We ran hybrid DFT (HSE06) on LiBiOTe (P4/nmm) and found that its calculated band gap is 1.02 eV.
We ran hybrid DFT (HSE06) on Tl2Sr11Zn23O36 (P1) (no spin) and found that its calculated band gap is 2.19 eV.
When ordered Hf1.5Zr1.5TaO3NS4 (#1) is calculated with hybrid DFT (HSE06), the calculated band gap is 3.10 eV.
We ran r2SCANh on TiZn16Sn7Si8P32 (#81) and found that its calculated band gap is 1.66 eV.
When AlBN2 (Pna21) is calculated with hybrid DFT (HSE06), the calculated band gap is 6.31 eV.
When Ba3Y2MoO9 (Immm) is calculated with hybrid DFT (HSE06), the calculated band gap is 2.76 eV.
We ran r2SCAN+rVV10 on GeNCl (R3m) and found that its calculated band gap is 1.07 eV.
We ran hybrid DFT (HSE06) on LiY7Cu16O32 (#1) and found that its calculated band gap is 1.69 eV.